compound & symmetry & case & method & formation energy [eV/atom] \\
\hline
PdGeS₃ & C2/m, #12 & without spin polarization & r2SCAN+rVV10 & -0.43 \\
MnHf₃Mo₈O₃₂ & R3̄m, #166 & - & r2SCAN+U & -2.25 \\